Calculated properties

[ωB97M-V//ωB97X-D3(BJ)] gas-phase dissociation Zn(iPr)2⁻ → Zn(iPr)⁻ + iPr (remark: not checked against measurements; the ion is at best metastable): dissociation energy at 0 K = 1.33 eV
[transition-state theory on rev-vdW-DF2//r2SCAN+rVV10] a-Al2O3 with an OH site density of 7.2 sites/nm², MoCl5 adsorbed on a full inhibitor layer of (dimethylamino)dimethyl(octyl)silane (bound by SiMe2(nOct)(NMe2) + H* → SiC10H23* + C2H7N; 2.7 per nm²), less one molecule per cell,, 1.11 nm² periodic slab model (remark: not checked against measurements; energies may be too low, as the slab itself rearranged; it binds more strongly between the inhibitors; one patch of a glass that a learned potential made; rates may be too high at low temperature; the slab has a lower form; with estimated vibrations): Arrhenius activation energy of molecular desorption (400 °C) = 0.60 eV, log10 of the rate constant of molecular desorption in s⁻¹ (250 °C) = 10.7, log10 of the rate constant of molecular desorption in s⁻¹ (400 °C) = 12.0, log10 of the rate constant of molecular desorption in s⁻¹ (550 °C) = 12.8
[rev-vdW-DF2 on r2SCAN+rVV10 geometries] amorphous HfO2, reaction Hf-O + HBr → Hf-Br + H-O of one molecule with one Hf-O bond, at one 2.17 Å bond picked for a low transition state, with the attacked Hf bonded to 7 O, and the leaving O to 4 Hf at angles of 101°, 106° and 130° to the bond (remark: the same calculation in r2SCAN+rVV10 missed its lab check on reaction energies; a learned potential made the glass; other bonds change too; the search is unsure in glasses with a metal; the molecule splits at another bond first; the attacked bond doesn't fully break): reaction energy (from the free gas and the empty glass, negative if favourable) = 1.34 eV
[TASK] Ge vacancy (V_Ge) near the interface of a coherent Si0.75Ge0.25 film on Si(001), 7.6 angstroms inside the Si0.75Ge0.25 from interface 1, at a site with 2 Ge and 2 Si bonds (remark: one site in one model; one charge is only metastable; the same calculation in HSE06 missed its lab check): transition level above valence band of Si0.75Ge0.25 (+2/+1) = -0.32 eV, transition level above valence band of Si0.75Ge0.25 (+1/0) = -0.21 eV
[rev-vdW-DF2//r2SCAN+rVV10] (100)-(2×1) Si0.5Ge0.5 with a single H on each dimer atom, after trading 0.8 H per nm² for Cl, in-plane supercell area: 1.23 nm2 (remark: one random arrangement of the alloy; r2SCAN+rVV10 missed its lab check on level shifts): shift of the vacuum level from the unmodified surface (against the potential deep in the slab) = 0.18 eV
[PBEsol (partly with r2SCAN force constants) + T-matrix and Boltzmann transport] ZnInGaO4 in R3m, Cr on In's site, ordered model, neutral, 3 unpaired electrons, 1e20 defects/cm³ (remark: the same calculation in r2SCAN missed its lab check; leaves out scattering by the defect's spin or reorientation; the real, disordered material conducts heat much less well): mean phonon-defect scattering rate (0.5 THz) = 0.0075 ns⁻¹, mean phonon-defect scattering rate (1 THz) = 0.12 ns⁻¹, mean phonon-defect scattering rate (1.5 THz) = 0.69 ns⁻¹, mean phonon-defect scattering rate (2 THz) = 1.7 ns⁻¹, mean phonon-defect scattering rate (3 THz) = 15 ns⁻¹, mean phonon-defect scattering rate (4 THz) = 37 ns⁻¹
[rev-vdW-DF2] PF adsorbed on Ru(0001) (remark: this method missed its lab check): formation energy (against HF(g), PH3(g) and H2(g)) = -2.69 eV
[HSE06] V2IrB2 in Pnnm, r2SCAN structure, axes c < a < b: ballistic conductance per area (across the (111) plane) = 0.595 ×10¹⁵ S/m²
[LAK on r2SCAN geometries] amorphous In-Ga-Zn-O (In:Ga:Zn = 2:1:3), O atom (bonded to 2 In and 1 Zn at 1.96 to 2.21 Å), melt-quench model no. 1, without defects (remark: such values missed their lab check; a learned potential made the glass): quadrupole coupling C_Q of ¹⁷O = 4.64 MHz
[r2SCAN+rVV10//rev-vdW-DF2] AlCpI2 adsorbed on Al/Sc-terminated Al3Sc(111) (remark: the same calculation in rev-vdW-DF2 missed its lab check on binding energies): harmonic free energy of adsorption at 10 Pa (200 °C) = -1.03 eV, harmonic free energy of adsorption at 10 Pa (300 °C) = -0.76 eV, harmonic free energy of adsorption at 10 Pa (400 °C) = -0.49 eV
[LAK on r2SCAN geometries] amorphous In-Ga-Zn-O (In:Ga:Zn = 2:3:1), In atom (bonded to 6 O; 2.75 Å from the defect) at interstitial H (charge +1; as a hydroxyl; nearest metals In at 2.7 Å, In at 2.8 Å, In at 2.9 Å, In at 2.9 Å and In at 3.0 Å) (remark: such values missed their lab check, which had only other elements; a learned potential made the glass; the sign means little, as η is near 1): quadrupole coupling C_Q of ¹¹⁵In = -283 MHz
[harmonic transition-state theory on optB88-vdW//rev-vdW-DF2] CH2C(CH)C(CH2)CH2* → CH2C(CH2)C(CH)CH* + H* step on ruthenium/silicon-terminated CsCl-type RuSi(110) (remark: the same calculation in rev-vdW-DF2 missed its lab check on barriers; the surface itself rearranges): log10 of the backward rate constant in s⁻¹ (300 °C, per site at unit coverages) = 5.6
[r2SCAN+rVV10] slab model of the monoclinic ZrO2 (011) surface (P21/c, free-standing, 8 cation layers), peroxide-type oxygen adsorption on both sides, 1 O per side per 38 Å² cell (remark: not checked against measurements): mean cation Bader charge in cation layer 1 (counted from the surface, mean of both faces) = 2.61 e, mean cation Bader charge in cation layer 2 (counted from the surface, mean of both faces) = 2.66 e, mean cation Bader charge in cation layer 3 (counted from the surface, mean of both faces) = 2.68 e, mean cation Bader charge in cation layer 4 (counted from the surface, mean of both faces) = 2.67 e
[r2SCAN on HSE06 geometries] β-Si3N4 in P63/m, No. 176, As-on-Si substitution, q = -2, S = 1/2, approximately C1 symmetry (remark: this charge is never the stable one): net spin on all the As atoms = 0.55 electrons, net spin on all the N atoms = 0.35 electrons, net spin on all the Si atoms = 0.09 electrons
[transition-state theory on rev-vdW-DF2//r2SCAN+rVV10] clean Cu(100), HfCl4 adsorbed on a full inhibitor layer of aniline (bound by aniline → C6H6N* + ½ H2; 3.9 per nm²), 1.01 nm² periodic slab model (remark: not checked against measurements; with estimated vibrations): Arrhenius activation energy of molecular desorption (250 °C) = 0.41 eV, log10 of the rate constant of molecular desorption in s⁻¹ (150 °C) = 11.6, log10 of the rate constant of molecular desorption in s⁻¹ (250 °C) = 12.5
[DD-RSH-CAM] monoclinic ordered In0.125Al0.875N in Cm, No. 8, Mo-on-Al substitution, alloy with ordered site occupancy, 4b crystallographic site with 4 adjacent nitrogen atoms, 1.90 Å away on average: zero phonon line (electron capture at charge +2) = 3.30 eV, relaxation energy (electron capture at charge +2) = 0.75 eV, mean phonon energy (electron capture at charge +2) = 96 meV, lower bound on the Huang Rhys factor (electron capture at charge +2) = 7.8, classical barrier to nonradiative capture (electron capture at charge +2) = 2.18 eV, emission peak if radiative (electron capture at charge +2) = 2.55 eV
[ωB97M-V//r2SCAN+rVV10] hexafluorobutadiene adsorbed on 4H-SiC(0001), with one OH on each top Si atom, coverage 1.02 per nm², intact (remark: not checked against measurements; an idealized termination): adsorption energy (negative if bound) = -0.46 eV
[LDA] ZrO2:Ti (Pca2₁, Ti on 6.25% of cation sites), (001) epitaxial film, +2% biaxial strain, alloy modeled by one Zr30Ti2O64 SQS, polarization reversal of 32 formula units along the lowest path found without constraints (remark: not checked against measurements; the path passes a structure below both polar states; its saddle is one of uniform reversal): switching barrier = 8.6 meV per formula unit
[r²SCAN] cubic Al in Fm-3m, No. 225, (111) cleavage through a layer of substitutional Ge on Al sites, germanium sheet concentration 3.63/nm², equivalent to 1 in every 4 primitive planar cells, neutral supercell, split at an interlayer distance of 2.30 Å (remark: this method missed its lab check): change in the relaxed work of separation per Ge atom (its segregation energy from the crystal to the new surface, negative if it embrittles) = -0.43 eV, relative change in the relaxed work of separation (from the pure crystal's) = -13.1 %
[r2SCAN+rVV10] amorphous HfSiO4, reaction Hf-O + NH3 → Hf-NH2 + H-O of one molecule with one Hf-O bond, at one 2.07 Å bond picked as typical, with the attacked Hf bonded to 6 O, and the leaving O to 1 Si and 2 Hf at angles of 100° and 141° to the bond (remark: barely checked against measurements; a learned potential made the glass; probably about 0.2 eV too low, to judge by coupled cluster on molecules; the search is unsure in glasses with a metal; the attacked bond doesn't fully break): transition-state energy (relative to the free gas and the empty glass) = 1.33 eV, activation barrier (from the molecule's lowest state beside the bond) = 1.75 eV
[ωB97M-V//ωB97X-D3(BJ)] the gas-phase dissociation InBr2I⁺ → InBrI⁺ + Br (remark: not checked against measurements): dissociation energy at 0 K = 0.97 eV
[r²SCAN] chlorine interstitial (Cl_i) in a-In-Ga-Zn-O with In:Ga:Zn = 1:1:4, at a site hosting a chloride anion at q = -1, Cl coordinated to two Zn (2.31 Å, 2.71 Å), EF = EC, ½Cl2 reference (remark: a learned potential made the glass; not checked against measurements; one site in one model): formation energy (charge -1) = -1.49 eV
[PBE0-D3(BJ)] gas-phase reaction GaCl2(OtBu) → GaCl2(OH) + Me2C=CH2 (remark: not checked against measurements): reaction enthalpy at 298 K = 66.1 kJ/mol, reaction entropy at 298 K and 1 bar = 186 J/(mol K)
[HSE06] α-quartz SiO2 in P3221, No. 154, Ir-on-Si substitution, lowest-energy structure taken separately for each charge (remark: not checked against measurements): relaxation volume (charge 0) = 32.6 Å³
[rev-vdW-DF2] C2H5* on Al/Ir-terminated IrAl(110): shortest bond from adsorbate C to surface Ir = 2.19 Å, C-H bond length within the adsorbate = 1.10 Å, C-C bond length within the adsorbate = 1.53 Å
[r2SCAN+rVV10//rev-vdW-DF2] dissociation step Si2H6(ad) → 2 SiH3(ad) on Ir(111) initially covered with 1.9 × 10¹⁴ acac per cm², 1.61 nm² cell, acac: acetylacetonate (remark: not checked against measurements; an adsorbed state may be short-lived; only a state on top of the layer, and a chemisorbed one may have been missed; it may split as it lands; a bond is so stretched that an adsorbate may be little more than its pieces): reaction energy (each species adsorbed separately) = -4.51 eV
[RPBE//rev-vdW-DF2] reaction Rh(EtCp)(cod)* → Rh(cod)* + (EtCp)* on Rh(211), cod: 1,5-cyclooctadiene (remark: the barrier may be far too high, as the path may not begin at the reactant's lowest pose): energy of the transition state relative to the gas-phase reactant = 0.70 eV
[ωB97X-D3(BJ)] entrance-channel complex of the gas-phase RuOF4 + AlH3 → RuH(O)F3 + AlH2F exchange reaction, total electron spin 0: entropy at 298 K and 1 bar relative to the separated reactants = -119.2 J/(mol K), total Hirshfeld charge on the first reactant's atoms = 0.25 e
[r2SCAN+rVV10] polar orthorhombic (Pca21) HfO2 with Y on 6.25% of the cation sites and Ta on 6.25% of the cation sites, (001) film at 0% biaxial strain, one quasi-random Hf28Y2Ta2O64 cell: mean Born effective charge of Y = 4.00 e, mean Born effective charge of Hf = 5.22 e, mean Born effective charge of Ta = 6.18 e, mean Born effective charge of O = -2.60 e
[r2SCAN+rVV10] wz-GaN:Zn,Ge with 8.33% Zn and 8.33% Ge as percentages of all cation sites, stress-free, Ga40Zn4Ge4N48 SQS supercell, one configuration: mean Bader charge of Ga = 1.67 e, mean Bader charge of Zn = 1.12 e, mean Bader charge of Ge = 2.06 e, mean Bader charge of N = -1.66 e
[rev-vdW-DF2] the reaction 2 WOF4(g) + 3 SiCl4(g) + 6 H2(g) → W(s) + WO2F2(g) + 3 SiF2(g) + 12 HCl(g) (remark: this method missed its lab check, putting depositions too far uphill): electronic reaction energy = 9.58 eV, reaction free energy with each gas at 1 bar (200 °C) = 5.24 eV, reaction free energy with each gas at 1 bar (300 °C) = 4.36 eV, reaction free energy with each gas at 1 bar (400 °C) = 3.50 eV
[optB88-vdW//rev-vdW-DF2] the reaction NH3* + I* → NH2* + HI* on Mo(321) (remark: not checked against measurements): reaction energy (each species adsorbed separately) = 1.16 eV